- vacuum-separated ZrO₂ (101) slab containing 6 cation planes and constructed from the tetragonal structure (space group P42/nmc), planes indexed in a 3.6 × 3.6 × 5.2 Å lattice, bare surfaces, 2 neodymium replacing zirconium and 1 oxygen vacancy per 45 Å² cell, dopants in the middle of the film: r2SCAN+rVV10 (remark: not checked against measurements; the doped film is only metastable; the k-mesh can miss a band edge; 4f levels left out) depth of the valence band maximum below the higher of the two surface vacuum levels 7.15 eV, ionization potential (IP) at the face with the lower vacuum level 6.62 eV, electron affinity of the surface with the higher vacuum level 3.34 eV, electron affinity relative to the lower of the film's two vacuum levels 2.81 eV, calculated band gap (counting any surface states) 3.82 eV
- aqueous etch step in which OH⁻ breaks the Si-O bond of the SiH(CH₃)₂-OSiH₃ cluster (a model for a silylated oxide or low-k layer), extra explicit waters: 3, etchant: 1 M, mechanism: associative: ωB97M-V/SMD//B3LYP-D4 (remark: this method missed its lab check) electronic energy ΔE of the prereaction complex referenced to the free reactants -26.0 kJ mol⁻¹, electronic energy ΔE of the first TS (formation of the silicon-oxygen bond) with the isolated reactants as zero -6.6 kJ mol⁻¹, electronic energy change on forming the intermediate adduct from the isolated reactants -32.1 kJ mol⁻¹, second-step (Si–O bond scission) transition-state electronic energy relative to the reactants at infinite separation -19.6 kJ mol⁻¹, electronic energy of the post-reaction complex with respect to the separated reactants -66.2 kJ mol⁻¹
- Si diffusion along the Ru(0001)/N-terminated TiN(111) coincidence interface, 16:13 coincidence cell, rotation angle 13.9°, TiN strained by 0.3% and 0.3%: PBEsol (remark: the same calculation in r2SCAN missed its lab check; an idealized interface) substitutional Si energy relative to the most stable Si site there 0.00 eV, energy of the Si_Ru–v_Ru pair above the most favourable Si configuration there 1.06 eV
- the second transition state in the aqueous cleavage of the Ti-O bond of Ti(OH)3-OTi(OH)3 (a cluster model of TiO2) by NH3, 3 further explicit waters, etchant at 1 mol/L, a path on which the metal first binds the new group; at this point: Ti-O breaks: B3LYP-D4/C-PCM Ti–O(leaving group) distance 2.894 Å, imaginary frequency magnitude 58 1/cm
- atomic Cl adsorbed on Al-terminated D023-ZrAl3(110): RPBE//rev-vdW-DF2 (remark: the same calculation in rev-vdW-DF2 missed its lab check on binding energies) harmonic-oscillator adsorption free energy at 10 Pa, 200 °C -2.74 eV, harmonic-oscillator adsorption free energy at 10 Pa, 300 °C -2.53 eV, harmonic-oscillator adsorption free energy at 10 Pa, 400 °C -2.33 eV
- trimethylsilylated α-cristobalite SiO₂(101), with 2.4 OSiMe3 and 2.4 OH per nm², reaction O-H* + ZnEt2 → O-ZnEt* + C2H6 (first ligand exchange), cell area 1.63 nm²: HSE06-D3(BJ)//r2SCAN+rVV10 (remark: not checked against measurements) binding energy of the reactant to the surface (negative if bound) -0.72 eV, ΔE_rxn (separated reactants → separated products) -1.40 eV, energy of the adsorbed products relative to the separated reactants, prior to desorption -1.64 eV, volatile by-product desorption energy 0.24 eV
- 4H-SiC, Al–N complex (Al(Si)–N(C)), 4H polytype, charge 0, on the Si site with 4 C at 1.88 to 1.89 Å and the C site with 4 Si at 1.88 to 1.90 Å, atom: N with 3 Si at 1.86 to 1.87 Å and 1 Al at 2.00 Å, part of the defect: PBEsol ΔSCF on r2SCAN geometries (remark: such values missed their lab check) N 1s XPS chemical shift vs. N on the C site (q = +1) -0.81 eV
- GaN (gallium nitride), Mn–Si complex (Mn(Ga)–Si(Ga)), Cs-symmetric defect, net charge +1: HSE06 at r2SCAN's lattice mean separation of the defect's silicon atom from 4 neighbouring nitrogen atoms 1.776 Å
- F-covered monoclinic ZrO₂(1̄11), 18.0 F atoms/nm², reaction Zr(C2H5)2* + F* + Zn(C2H5)2(g) → Zr(C2H5)3* + ZnF(C2H5)(g) at a top Zr atom (originally bonded to 6 F; already out on the surface, 6.4 Å from its lattice site), rebuilt surface structure, A_cell = 1.33 nm²: r2SCAN+rVV10 (remark: not checked against measurements; the last uptake includes an O atom's return to its site; the surface has many rebuilt forms, and lower ones may exist; the surface is metastable, as it has a lower form) ligand uptake energy (negative = exothermic) 1.29 eV
- reaction Ru(dmbd)(CO)3* → Ru(CO)3* + dmbd* on Al-terminated RuAl(100) precovered with 16.1 H per nm², 1.61 nm² cell, dmbd: 2,3-dimethylbutadiene: RPBE//rev-vdW-DF2 (remark: DFT didn't follow the whole path; the clean surface's value is doubtful; it binds differently on the clean surface) transition-state destabilization relative to the clean surface, both energies referenced to the gas (positive = less stable) -0.46 eV
- MoH₂(O)Cl₂ + H₂ → MoH₃(O)Cl + HCl (gas-phase protonolysis): PBE0-D3(BJ)//ωB97X-D3(BJ) (ωB97X-V for some structures) (remark: the same calculation in ωB97M-V missed its lab check on activation energies) ΔH‡ (298 K, singlet path, vs. separated reactants) 118.1 kJ mol⁻¹
- aminated monoclinic-phase HfO₂(001) surface with 3.8 nm⁻² bridging NH₂ plus 3.8 nm⁻² bridging OH, gain peak (mostly the O-H stretch of hydrogen-bonded OH bonded to two Hf and Mo) in the infrared difference spectrum (after less before, reacting groups only, field normal to the surface, 20 cm-1 line width) of the step N-H* + MoO2Cl2 → N-MoO2Cl* + HCl, 1.1 nm² surface cell: r2SCAN+rVV10 (remark: not checked against measurements; the product may have lower forms) IR intensity gain per cell, expressed as a single line of equal peak height 3.2 km/mol
- gaseous RhMeF, name: fluoro(methyl)rhodium: binary-encounter-Bethe (BEB) theory on G0W0 levels//ωB97X-D3(BJ) (remark: not checked against measurements) peak value of the total electron ionisation cross-section Q_ion 11.2 Å², electron kinetic energy at the ionisation cross-section peak (E_peak) 82 eV
- HNMe2 adsorbed on fluorinated monoclinic ZrO2(001), with 7.5 bridging F per nm², molecular adsorption, coverage 0.93 nm⁻²: HSE06-D3//r2SCAN+rVV10 (remark: not checked against measurements) adsorption energy, negative when adsorption is favourable -1.66 eV
- TiSi₂ (titanium silicide) (Cmcm), vacancy-assisted Zr migration, Ti-site substitution plus Ti vacancy, a < c < b cell convention: RPBE on r2SCAN geometries (remark: the same calculation in r2SCAN missed its lab check; an upper bound) extrinsic diffusion activation energy (fixed vacancy concentration) 5.08 eV
- N vacancy near the SiO₂/polar-Al₀.₂₅Ga₀.₇₅N interfaces, 0.7 Å into the Al0.25Ga0.75N from interface 2, the N face, (000-1), of Al0.25Ga0.75N against SiO2, at a site bonded to 1 Al + 2 Ga + 1 Si: HSE06 (remark: one site in one model; the defect moves or rebonds away from this site; its rebonding leaves an atom further out short of a bond) total spin magnetization in charge state +2 1 Bohr magnetons, shortest Si-Al distance across the vacancy in charge state +2 3.07 Å, maximum on-site spin moment from Hirshfeld partitioning, on Si, charge state +2 0.55 Bohr magnetons
- Mg/Zr co-substituted wurtzite AlN with cation-site fractions of 8.33% Mg and 8.33% Zr, (0001) epitaxial film, +2% biaxial strain, alloy modeled by one Al₄₀Mg₄Zr₄N₄₈ SQS, polarization reversal of 48 formula units along the lowest path found without constraints: r2SCAN+rVV10 cell volume per cation at the saddle point 22.39 Å³, c/a (TS) 1.523, calculated band gap (at the transition state) 2.62 eV
- amorphous Ga-Zn-O with Ga:Zn = 5:1, Ga atom (bonded to 4 O at 1.80 to 1.90 Å) (the lower in coupling of 2 such), non-defective cell, melt-quench realization 3: LAK on r2SCAN geometries (remark: such values missed their lab check; a learned potential made the glass) ⁷¹Ga quadrupolar coupling constant C_Q -15.4 MHz
- gas-phase protonolysis AlH(CH₃)₂ + (CH₃)₃CNH₂ → AlH((CH₃)₃CNH)(CH₃) + CH₄: ωB97M-V//ωB97X-D3(BJ) ΔHr(T = 298 K) -99.3 kJ mol⁻¹, ΔG_rxn (100 °C, 1 bar) -82.4 kJ mol⁻¹, ΔG_rxn (200 °C, 1 bar) -77.8 kJ mol⁻¹, ΔG_rxn (300 °C, 1 bar) -73.1 kJ mol⁻¹, ΔG_rxn (400 °C, 1 bar) -68.4 kJ mol⁻¹
- H-covered 2×2 GaP(001) surface, neutral Bi atom on P's site, one H atom per surface dimer, 1.18 nm² supercell: r2SCAN+rVV10 (remark: includes a rearrangement of the surface) mean length of the Bi atom's bonds to the host (in the top atomic layer (a covered site)) 2.70 Å
- AlN (aluminum nitride), Li–S complex (Li(Al)–S(N)), charge +1, spin 1, about Cs symmetry, nucleus: S with 3 Al at 2.22 to 2.25 Å and 1 Li at 2.27 Å, part of the defect, 3.03 Å from the atom with the most spin: HSE06 (remark: the sign means little, as η is near 1) quadrupole coupling constant (QCC) eQV_zz/h for sulfur-33 -3.72 MHz, nuclear quadrupole coupling asymmetry η 0.90
- interstitial Ga near the a-Al₂O₃/a-InGaZn₄O₇ interface, 4.6 Å inside a-Al₂O₃ from interface 2, O coordination number 4 (q = +3) and 1 (q = +1): HISS (remark: one site in one model; one charge is only metastable; includes a wider rearrangement of the stack; the defect moves or rebonds away from this site; not converged with the cell's size; its depth differs with its charge; the same calculation in HSE06 missed its lab check) thermodynamic transition level ε(+3/+2) relative to the valence band maximum of amorphous InGaZn₄O₇ 6.02 eV, thermodynamic transition level ε(+3/+1) relative to the valence band maximum of amorphous InGaZn₄O₇ 4.51 eV
- the reaction Ni(iPr-amd)2(g) + Al(C2H5)3(g) → NiAl(s) + 2 CH3CH(CH3)NC(CH3)NC(CH3)CH3(g) + 3 C2H4(g) + 5/2 H2(g), iPr-amd: N,N'-diisopropylacetamidinate: ωB97M-V with measured sublimation enthalpies and rev-vdW-DF2's formation energy of the solid (remark: this method missed its lab check) enthalpy of reaction at 298 K 1.82 eV
- H_i in a-SnO₂, structure 4, 156 atoms per cell, EF = EC, μ = ½E(H₂): r²SCAN (remark: a learned potential made the glass; the activation energy is too high, to judge by measurements on In-Ga-Zn oxides) formation energy of the most stable site plus percolation barrier for migration, charge +1 -0.77 eV
- S substituting for Ni at the coincidence interface of Si-terminated NiSi2(111) with Si-terminated 3C-SiC(111), one solute atom per 1.13 nm², matched at 9:13 surface cells, rotated by 13.9°, SiC strained by 2.9% and 2.9%: r²SCAN (remark: this method missed its lab check; an idealized interface, with no sites tried inside the SiC; the conductor would break within itself first; includes a transfer of charge that parted faces wouldn't have) Δ(2γ_int) per solute atom in the Rice-Wang model, solute on the SiC fracture surface (negative = embrittling) -2.27 eV, solute-induced change in the work of separation per unit area, with the solute left on the SiC fracture surface -0.32 J m⁻²
- gas-phase complex formed between Ta(CH₃)₃Cl₂ and CH₃C(O)OH before protolysis releases HCl and leaves Ta(CH₃C(O)O)(CH₃)₃Cl, in the singlet electronic state: ωB97M-V//ωB97X-D3(BJ) (remark: not checked against measurements) 298 K enthalpy referenced to the isolated reactants -45.8 kJ mol⁻¹
- tungsten interstitial in methylated silica glass (SiCOH) with two methyls per three silicon atoms, EF at midgap: PBEsol on r2SCAN geometries (remark: not checked against measurements; the glass is a bond-switching model; a higher charge may be more stable; no lower charge was tried; this method may prefer other sites) charge state with the lowest formation energy 0.00 e
- amorphous Ga₂O₃, Ga atom (bonded to 4 O at 1.79 to 1.93 Å) (the higher in coupling of 2 such), non-defective cell, melt-quench realization 6: LAK on r2SCAN geometries (remark: such values missed their lab check; a learned potential made the glass) ⁷¹Ga quadrupolar coupling constant C_Q 21.1 MHz
- O out-diffusion at the Ru(0001) surface, O coverage 15.7 atoms/nm² (9 per cell), most weakly bound atom moving from its most stable subsurface site (depth ≤ 2.15 Å) to its most stable surface site, the rest staying adsorbed: r2SCAN+rVV10 on rescaled rev-vdW-DF2 geometries (remark: not checked against measurements) Ea (overall, without ZPE) 2.66 eV
- two-dimensional NbOBr₂ monolayer with the NbOI₂-type lattice, εxx = εyy = -1%, geometry optimized from a polar structure: LDA (remark: not checked against measurements; it has no polar well) lattice parameter along the metal-oxygen chain axis 3.776 Å, cell length along the halogen-bridged axis 6.834 Å, thickness between the outermost atomic planes 4.16 Å, dimerization amplitude Δd, long minus short M–M distance across the halogen bridges 0.923 Å, 2D stress along the metal-oxygen chain axis, positive if tensile -2.49 N/m, σ_2D along the halogen-bridged axis (tensile > 0) -0.68 N/m
- amorphous In-Ga-O with In:Ga = 2:1, O atom (bonded to 3 In and 1 Ga; 3.04 Å from the defect) at interstitial H (charge +1; as a hydroxyl; nearest metals In at 2.3 Å, In at 2.5 Å, In at 2.8 Å, In at 2.8 Å and In at 2.8 Å): LAK on r2SCAN geometries (remark: such values missed their lab check; a learned potential made the glass) ¹⁷O C_Q -2.41 MHz
- dissociation of adsorbed CH₃CH₂OH into adsorbed CH₂CH₂OH and H on the Rh(111) surface precovered with 1.9 MeCp ligands per nm², supercell area of 1.57 nm²: rev-vdW-DF2 (remark: this method missed its lab check on clean surfaces' barriers) barrier height from the adsorbed reactant to the transition state 0.73 eV, reverse activation energy relative to the separately adsorbed products 0.72 eV